Relaxed structures from a DFT study of SiH2I2 adsorbed on Si-terminated MnP-type RhSi(011) (axes b < a < c) precovered with 4.4 CH2CHCH2 per nm²

They can include metastable forms and reference structures, such as a clean host or a free molecule. Learned potentials proposed many of the starting structures, and made any amorphous part.

A slab (C21H37I2Rh48Si49), relaxed in rev-vdW-DF2 with the first 48 atoms held:
157
Lattice="13.2151 0 0 -5.5688 11.9845 0 0 0 27.5" pbc="T T F"
Si 12.645 1.027 6
Si 5.431 1.414 6
Si 7.949 4.023 6
Si 0.735 4.41 6
Si 3.253 7.019 6
Si 9.255 7.406 6
Si -1.443 10.016 6
Si 4.559 10.403 6
Rh 10.353 0.718 6.726
Rh 1.421 2.201 6.726
Rh 5.657 3.714 6.726
Rh 9.94 5.197 6.726
Rh 0.961 6.71 6.726
Rh 5.244 8.194 6.726
Rh -3.735 9.707 6.726
Rh 0.548 11.19 6.726
Rh 3.475 0.243 6.992
Rh 7.711 1.756 6.992
Rh -1.221 3.239 6.992
Rh 3.015 4.752 6.992
Rh 7.298 6.235 6.992
Rh -1.681 7.748 6.992
Rh 2.602 9.231 6.992
Rh 6.838 10.744 6.992
Si 3.701 2.543 7.718
Si 9.702 2.93 7.718
Si -0.995 5.539 7.718
Si 5.006 5.926 7.718
Si 7.524 8.535 7.718
Si 0.31 8.922 7.718
Si 2.828 11.531 7.718
Si -4.386 11.918 7.718
Si 0.161 2.173 8.795
Si 6.162 2.559 8.795
Si 8.68 5.169 8.795
Si 1.466 5.556 8.795
Si 3.984 8.165 8.795
Si -3.23 8.552 8.795
Si -0.712 11.161 8.795
Si 5.289 11.548 8.795
Rh 6.848 0.35 9.521
Rh 11.084 1.863 9.521
Rh 2.152 3.346 9.521
Rh 6.388 4.859 9.521
Rh -2.544 6.343 9.521
Rh 1.692 7.856 9.521
Rh 5.975 9.339 9.521
Rh -3.004 10.852 9.521
Rh 4.247 1.408 9.739
Rh -0.446 4.415 9.746
Rh 3.741 5.937 9.694
Rh 8.046 7.376 9.749
Rh -0.955 8.918 9.727
Rh 3.364 10.381 9.707
Rh 7.563 11.928 9.705
Rh 8.454 2.958 9.756
Si 4.408 3.73 10.438
Si 9.107 0.729 10.465
Si 1.929 1.088 10.476
Si 10.487 4.073 10.497
Si 5.765 7.068 10.493
Si 8.237 9.716 10.459
Si 1.076 10.061 10.463
Si -0.26 6.704 10.552
Si 9.494 6.395 11.647
Si 5.651 0.373 11.721
Si 11.622 0.831 11.711
Si 0.918 3.419 11.719
Si 6.905 3.768 11.684
Si 2.224 6.792 11.68
Si 4.774 9.4 11.685
Si -2.467 9.776 11.725
Rh 2.996 4.544 12.128
Rh 3.288 0.142 12.161
Rh 7.694 1.539 12.206
Rh -1.42 3.177 12.239
Rh 2.438 9.15 12.178
Rh 6.841 10.591 12.165
Rh -1.681 7.564 12.251
Rh 0.673 1.137 12.445
Rh 4.958 2.529 12.411
Rh 7.18 6.104 12.382
Rh 4.508 7.111 12.417
Rh 8.787 8.574 12.398
Rh -0.206 10.11 12.405
Rh 4.11 11.571 12.39
Rh 9.115 4.1 12.481
Rh 0.315 5.569 12.629
Si 2.685 2.294 13.221
Si 5.133 4.91 13.218
Si 6.472 8.38 13.241
Si 9.904 1.89 13.296
Si -1.993 5.326 13.262
Si 0.534 8.006 13.278
Si -4.191 10.905 13.277
Si 1.834 11.266 13.291
C 8.018 6.096 14.432
C 8.942 4.976 14.521
H 2.342 5.875 14.545
H 8.517 7.058 14.619
C 4.777 2.825 14.702
H 5.506 2.011 14.771
H 0.853 3.911 14.828
C 1.283 6.031 14.778
H 8.491 4.037 14.883
C 0.461 4.925 14.91
H 11.988 0.308 14.961
C 3.37 2.454 15.029
C 5.265 4.187 15.013
C 10.349 5.259 14.971
H 7.104 6.002 15.028
C 0.868 7.435 15.089
H 3.949 8.564 15.054
C 6.142 8.71 15.117
C 10.224 1.601 15.19
H 6.152 9.814 15.173
H -1.824 10.178 15.198
C -3.929 10.818 15.191
C 1.761 11.14 15.221
H 6.318 4.184 15.332
H -0.483 5.026 15.443
H 9.535 0.784 15.461
C 11.628 1.204 15.487
H 3.318 1.462 15.506
H 10.764 4.402 15.522
H 1.185 10.233 15.466
H 2.816 10.928 15.487
H -3.72 11.861 15.489
H 2.849 3.205 15.643
H -2.774 6.175 15.577
H 1.652 8.012 15.6
C 4.833 8.175 15.581
C -2.814 9.922 15.601
H 4.65 4.746 15.733
H -0.066 7.472 15.671
H 6.975 8.343 15.738
H -4.877 10.517 15.668
H 9.929 2.49 15.774
H 7.347 1.269 15.858
C 6.813 0.318 15.991
C -0.748 1.843 16.313
C -2.937 8.845 16.387
H 0.271 1.486 16.476
C 4.661 7.282 16.565
H -2.073 8.231 16.649
H 4.669 10.823 16.676
C 5.761 0.279 16.819
H -3.9 8.555 16.817
H -1.052 2.738 16.864
H 3.667 6.935 16.856
H -0.363 11.338 16.994
H 5.51 6.885 17.131
H 5.425 1.168 17.356
Si 4.766 11.043 18.139
H 10.22 0.494 18.501
I 6.963 10.226 18.874
I 2.918 9.835 19.211

A slab (C21H37I2Rh48Si49), relaxed in rev-vdW-DF2 with the first 48 atoms held:
157
Lattice="13.2151 0 0 -5.5688 11.9845 0 0 0 27.5" pbc="T T F"
Si 12.645 1.027 6
Si 5.431 1.414 6
Si 7.949 4.023 6
Si 0.735 4.41 6
Si 3.253 7.019 6
Si 9.255 7.406 6
Si -1.443 10.016 6
Si 4.559 10.403 6
Rh 10.353 0.718 6.726
Rh 1.421 2.201 6.726
Rh 5.657 3.714 6.726
Rh 9.94 5.197 6.726
Rh 0.961 6.71 6.726
Rh 5.244 8.194 6.726
Rh -3.735 9.707 6.726
Rh 0.548 11.19 6.726
Rh 3.475 0.243 6.992
Rh 7.711 1.756 6.992
Rh -1.221 3.239 6.992
Rh 3.015 4.752 6.992
Rh 7.298 6.235 6.992
Rh -1.681 7.748 6.992
Rh 2.602 9.231 6.992
Rh 6.838 10.744 6.992
Si 3.701 2.543 7.718
Si 9.702 2.93 7.718
Si -0.995 5.539 7.718
Si 5.006 5.926 7.718
Si 7.524 8.535 7.718
Si 0.31 8.922 7.718
Si 2.828 11.531 7.718
Si -4.386 11.918 7.718
Si 0.161 2.173 8.795
Si 6.162 2.559 8.795
Si 8.68 5.169 8.795
Si 1.466 5.556 8.795
Si 3.984 8.165 8.795
Si -3.23 8.552 8.795
Si -0.712 11.161 8.795
Si 5.289 11.548 8.795
Rh 6.848 0.35 9.521
Rh 11.084 1.863 9.521
Rh 2.152 3.346 9.521
Rh 6.388 4.859 9.521
Rh -2.544 6.343 9.521
Rh 1.692 7.856 9.521
Rh 5.975 9.339 9.521
Rh -3.004 10.852 9.521
Rh 4.247 1.408 9.738
Rh -0.447 4.415 9.746
Rh 3.742 5.937 9.694
Rh -0.955 8.919 9.727
Rh 3.364 10.381 9.707
Rh 7.562 11.927 9.706
Rh 8.453 2.957 9.756
Rh 8.046 7.376 9.751
Si 4.409 3.73 10.437
Si 9.106 0.73 10.465
Si 1.929 1.088 10.474
Si 10.486 4.074 10.498
Si -0.26 6.704 10.55
Si 5.765 7.068 10.495
Si 8.237 9.716 10.46
Si 1.075 10.061 10.463
Si 9.492 6.396 11.648
Si 5.655 0.373 11.725
Si 11.623 0.831 11.708
Si 0.919 3.42 11.717
Si 6.907 3.769 11.686
Si 2.225 6.791 11.679
Si 4.775 9.399 11.683
Si -2.466 9.777 11.726
Rh 2.998 4.545 12.127
Rh 3.29 0.143 12.16
Rh 7.696 1.538 12.211
Rh -1.419 3.177 12.237
Rh -1.681 7.564 12.248
Rh 2.439 9.148 12.176
Rh 6.841 10.591 12.166
Rh 0.673 1.139 12.443
Rh 4.96 2.529 12.409
Rh 7.18 6.107 12.387
Rh 4.508 7.113 12.421
Rh 8.786 8.577 12.402
Rh -0.204 10.111 12.409
Rh 4.113 11.57 12.386
Rh 9.116 4.1 12.484
Rh 0.315 5.569 12.628
Si 2.687 2.295 13.219
Si 5.133 4.91 13.218
Si 9.909 1.885 13.302
Si -1.992 5.327 13.256
Si 0.533 8.005 13.278
Si 6.466 8.387 13.251
Si -4.191 10.908 13.272
Si 1.844 11.259 13.292
C 8.01 6.1 14.438
C 8.941 4.985 14.52
H 2.341 5.875 14.543
H 8.503 7.064 14.632
C 4.779 2.822 14.699
H 5.508 2.008 14.767
H 0.852 3.909 14.823
C 1.281 6.029 14.776
H 8.499 4.043 14.886
C 0.46 4.923 14.908
H 12.034 0.313 14.963
C 3.371 2.453 15.027
C 5.267 4.184 15.009
C 10.348 5.276 14.964
H 7.094 5.994 15.03
C 0.863 7.432 15.088
H 3.938 8.552 15.081
C 6.128 8.718 15.132
C 10.263 1.597 15.189
H 6.117 9.821 15.193
H -1.809 10.211 15.155
C -3.918 10.839 15.186
C 1.805 11.136 15.227
H 6.319 4.179 15.33
H -0.484 5.024 15.441
H 9.593 0.776 15.49
C 11.679 1.224 15.463
H 3.318 1.461 15.503
H 10.764 4.429 15.532
H 1.259 10.215 15.484
H 2.868 10.967 15.488
H -3.722 11.888 15.47
H 2.851 3.204 15.641
H -2.77 6.203 15.552
H 1.645 8.009 15.601
C 4.827 8.161 15.596
C -2.787 9.964 15.591
H 4.653 4.741 15.732
H -0.073 7.464 15.668
H 6.969 8.36 15.749
H -4.858 10.528 15.672
H 7.33 1.271 15.816
H 9.97 2.488 15.769
C 6.822 0.311 15.973
C -0.684 1.907 16.239
H 0.343 1.569 16.389
C -2.885 8.91 16.411
C 4.667 7.242 16.558
H -2.018 8.3 16.672
C 5.762 0.264 16.792
H -0.988 2.816 16.766
H 3.678 6.875 16.84
H -3.839 8.637 16.872
H -0.341 11.315 16.984
H 5.521 6.831 17.105
H 5.391 1.158 17.298
H 8.583 6.388 17.369
I 7.951 3.335 18.23
Si 8.901 5.571 18.568
I -1.874 5.5 18.844
H 8.317 6.149 19.805

A slab (C21H37I2Rh48Si49), relaxed in rev-vdW-DF2 with the first 48 atoms held:
157
Lattice="13.2151 0 0 -5.5688 11.9845 0 0 0 27.5" pbc="T T F"
Si 12.645 1.027 6
Si 5.431 1.414 6
Si 7.949 4.023 6
Si 0.735 4.41 6
Si 3.253 7.019 6
Si 9.255 7.406 6
Si -1.443 10.016 6
Si 4.559 10.403 6
Rh 10.353 0.718 6.726
Rh 1.421 2.201 6.726
Rh 5.657 3.714 6.726
Rh 9.94 5.197 6.726
Rh 0.961 6.71 6.726
Rh 5.244 8.194 6.726
Rh -3.735 9.707 6.726
Rh 0.548 11.19 6.726
Rh 3.475 0.243 6.992
Rh 7.711 1.756 6.992
Rh -1.221 3.239 6.992
Rh 3.015 4.752 6.992
Rh 7.298 6.235 6.992
Rh -1.681 7.748 6.992
Rh 2.602 9.231 6.992
Rh 6.838 10.744 6.992
Si 3.701 2.543 7.718
Si 9.702 2.93 7.718
Si -0.995 5.539 7.718
Si 5.006 5.926 7.718
Si 7.524 8.535 7.718
Si 0.31 8.922 7.718
Si 2.828 11.531 7.718
Si -4.386 11.918 7.718
Si 0.161 2.173 8.795
Si 6.162 2.559 8.795
Si 8.68 5.169 8.795
Si 1.466 5.556 8.795
Si 3.984 8.165 8.795
Si -3.23 8.552 8.795
Si -0.712 11.161 8.795
Si 5.289 11.548 8.795
Rh 6.848 0.35 9.521
Rh 11.084 1.863 9.521
Rh 2.152 3.346 9.521
Rh 6.388 4.859 9.521
Rh -2.544 6.343 9.521
Rh 1.692 7.856 9.521
Rh 5.975 9.339 9.521
Rh -3.004 10.852 9.521
Rh 4.247 1.408 9.739
Rh -0.446 4.415 9.746
Rh 3.742 5.937 9.695
Rh -0.955 8.919 9.727
Rh 3.364 10.381 9.707
Rh 7.563 11.927 9.706
Rh 8.454 2.958 9.756
Rh 8.046 7.376 9.751
Si 4.408 3.73 10.438
Si 9.107 0.73 10.463
Si 1.93 1.087 10.475
Si 10.487 4.074 10.497
Si 5.766 7.068 10.497
Si 8.238 9.716 10.461
Si 1.076 10.061 10.462
Si -0.26 6.704 10.55
Si 9.492 6.397 11.648
Si 5.652 0.371 11.72
Si 11.624 0.832 11.708
Si 0.921 3.418 11.718
Si 6.906 3.77 11.685
Si 2.225 6.789 11.678
Si 4.775 9.397 11.683
Si -2.468 9.775 11.727
Rh 2.999 4.542 12.132
Rh 3.289 0.14 12.16
Rh 7.696 1.539 12.207
Rh -1.418 3.178 12.238
Rh -1.681 7.563 12.249
Rh 2.439 9.149 12.176
Rh 6.841 10.591 12.166
Rh 0.674 1.137 12.444
Rh 4.961 2.525 12.409
Rh 7.18 6.107 12.389
Rh 4.508 7.11 12.421
Rh 8.785 8.576 12.403
Rh -0.205 10.11 12.407
Rh 4.114 11.57 12.385
Rh 9.117 4.102 12.482
Rh 0.316 5.566 12.627
Si 2.69 2.291 13.223
Si 5.136 4.906 13.223
Si 9.906 1.889 13.294
Si -1.993 5.327 13.262
Si 0.533 8.005 13.274
Si 6.466 8.388 13.253
Si -4.193 10.906 13.278
Si 1.842 11.268 13.286
C 8.015 6.1 14.441
C 8.942 4.982 14.523
H 2.344 5.874 14.538
H 8.509 7.063 14.634
C 4.794 2.802 14.696
H 5.522 1.988 14.775
H 0.862 3.906 14.819
C 1.283 6.027 14.77
H 12.08 0.403 14.925
H 8.495 4.039 14.88
C 0.466 4.918 14.902
C 3.384 2.438 15.028
C 5.281 4.165 15.009
C 10.35 5.264 14.972
H 7.1 5.997 15.034
H 3.905 8.538 15.006
C 0.866 7.429 15.084
C 6.093 8.71 15.126
C 10.254 1.597 15.18
H 6.077 9.813 15.199
H -1.841 10.159 15.182
C -3.94 10.821 15.194
C 1.799 11.115 15.216
H 6.337 4.162 15.321
H -0.478 5.014 15.436
H 1.228 10.199 15.439
H 9.619 0.74 15.459
C 11.679 1.274 15.463
H 3.328 1.444 15.501
H 10.762 4.406 15.525
C 4.78 8.146 15.545
H 2.859 10.905 15.466
H -3.73 11.864 15.491
H 2.871 3.189 15.647
H -2.771 6.181 15.575
H 1.649 8.005 15.596
C -2.828 9.923 15.606
H 4.671 4.716 15.739
H -0.069 7.463 15.667
H 8.324 10.521 15.665
H 9.916 2.462 15.776
H 6.915 8.347 15.764
H 7.405 1.213 15.942
C 6.855 0.266 16.025
C -0.726 1.942 16.295
H 0.312 1.637 16.444
C -2.948 8.863 16.416
C 4.596 7.22 16.497
H 3.601 6.843 16.746
H -2.087 8.245 16.677
C 5.79 0.207 16.835
H -1.072 2.809 16.864
H -3.907 8.592 16.868
H -0.357 11.27 16.955
H 5.432 6.819 17.076
H 5.457 1.077 17.403
H 2.173 9.33 17.63
I 4.789 11.172 18.205
Si 2.829 9.849 18.857
H 1.92 10.714 19.652
I 3.435 7.919 20.254

A slab (C21H37I2Rh48Si49), relaxed in rev-vdW-DF2 with the first 48 atoms held:
157
Lattice="13.2151 0 0 -5.5688 11.9845 0 0 0 27.5" pbc="T T F"
Si 12.645 1.027 6
Si 5.431 1.414 6
Si 7.949 4.023 6
Si 0.735 4.41 6
Si 3.253 7.019 6
Si 9.255 7.406 6
Si -1.443 10.016 6
Si 4.559 10.403 6
Rh 10.353 0.718 6.726
Rh 1.421 2.201 6.726
Rh 5.657 3.714 6.726
Rh 9.94 5.197 6.726
Rh 0.961 6.71 6.726
Rh 5.244 8.194 6.726
Rh -3.735 9.707 6.726
Rh 0.548 11.19 6.726
Rh 3.475 0.243 6.992
Rh 7.711 1.756 6.992
Rh -1.221 3.239 6.992
Rh 3.015 4.752 6.992
Rh 7.298 6.235 6.992
Rh -1.681 7.748 6.992
Rh 2.602 9.231 6.992
Rh 6.838 10.744 6.992
Si 3.701 2.543 7.718
Si 9.702 2.93 7.718
Si -0.995 5.539 7.718
Si 5.006 5.926 7.718
Si 7.524 8.535 7.718
Si 0.31 8.922 7.718
Si 2.828 11.531 7.718
Si -4.386 11.918 7.718
Si 0.161 2.173 8.795
Si 6.162 2.559 8.795
Si 8.68 5.169 8.795
Si 1.466 5.556 8.795
Si 3.984 8.165 8.795
Si -3.23 8.552 8.795
Si -0.712 11.161 8.795
Si 5.289 11.548 8.795
Rh 6.848 0.35 9.521
Rh 11.084 1.863 9.521
Rh 2.152 3.346 9.521
Rh 6.388 4.859 9.521
Rh -2.544 6.343 9.521
Rh 1.692 7.856 9.521
Rh 5.975 9.339 9.521
Rh -3.004 10.852 9.521
Rh 4.248 1.408 9.739
Rh -0.445 4.417 9.747
Rh 3.742 5.937 9.693
Rh 8.047 7.376 9.749
Rh -0.953 8.922 9.734
Rh 3.361 10.381 9.711
Rh 7.564 11.929 9.704
Rh 8.455 2.958 9.758
Si 4.412 3.728 10.439
Si 9.105 0.73 10.463
Si 1.931 1.087 10.476
Si 10.487 4.074 10.497
Si -0.262 6.708 10.549
Si 5.767 7.067 10.494
Si 8.239 9.717 10.453
Si 1.067 10.063 10.485
Si 9.499 6.394 11.649
Si 5.654 0.369 11.727
Si 11.627 0.833 11.705
Si 0.922 3.416 11.709
Si 6.908 3.765 11.685
Si 2.23 6.793 11.671
Si 4.775 9.396 11.682
Si -2.455 9.779 11.718
Rh 3.002 4.547 12.124
Rh 3.288 0.151 12.168
Rh 7.698 1.537 12.211
Rh -1.417 3.177 12.236
Rh 2.442 9.15 12.188
Rh 6.842 10.59 12.159
Rh -1.674 7.563 12.259
Rh 0.675 1.138 12.448
Rh 4.956 2.524 12.416
Rh 7.186 6.105 12.384
Rh 4.512 7.107 12.421
Rh 8.794 8.574 12.39
Rh 4.118 11.57 12.383
Rh 9.12 4.098 12.486
Rh -0.199 10.11 12.451
Rh 0.32 5.561 12.619
Si 2.681 2.304 13.22
Si 5.145 4.905 13.217
Si 6.473 8.383 13.242
Si 9.915 1.885 13.302
Si -1.987 5.326 13.26
Si 0.55 7.987 13.284
Si -4.197 10.902 13.252
Si 1.856 11.267 13.301
C 8.021 6.088 14.435
C 8.952 4.972 14.523
H 2.372 5.801 14.512
H 8.514 7.053 14.622
C 4.75 2.82 14.705
C 1.317 5.982 14.747
H 5.425 1.963 14.805
H 0.816 3.874 14.792
H 12.163 0.47 14.909
H 8.507 4.033 14.891
C 0.463 4.9 14.879
C 3.315 2.551 15.031
C 5.31 4.158 15.001
C 10.361 5.257 14.972
H 7.109 5.991 15.034
H 3.939 8.598 15.036
C 0.926 7.386 15.078
C 6.134 8.72 15.117
C 10.301 1.599 15.188
H 6.158 9.823 15.187
C -3.906 10.721 15.166
C 1.899 11.197 15.237
H 6.378 4.105 15.264
C 11.742 1.331 15.447
H -0.471 5.032 15.423
C -2.452 10.673 15.443
H 2.973 11.009 15.439
H 9.704 0.721 15.48
H 10.776 4.399 15.521
H -2.192 8.559 15.533
H -4.422 9.807 15.5
H -1.919 11.629 15.471
H 3.184 1.623 15.608
H 2.828 3.387 15.553
H -2.759 6.167 15.587
H 1.727 7.956 15.57
C 4.814 8.193 15.564
C -1.731 9.55 15.585
H 1.359 10.295 15.566
H -4.391 11.593 15.639
H 7.474 1.366 15.697
H 0.014 7.412 15.695
H 6.953 8.332 15.744
H 9.941 2.455 15.786
H 4.758 4.735 15.758
H -0.658 9.593 15.769
C 6.997 0.416 15.975
C -0.676 2.029 16.265
H 0.374 1.763 16.403
C 4.629 7.283 16.53
H -1.045 2.884 16.84
H 3.631 6.933 16.803
C 6.049 0.425 16.92
H 5.471 6.87 17.094
H -0.021 11.492 17.238
H 5.746 1.351 17.412
I 8.965 7.406 18.125
H -3.442 10.539 18.235
I 6.544 10.636 18.611
Si -4.435 9.714 18.97
H -4.164 9.675 20.429
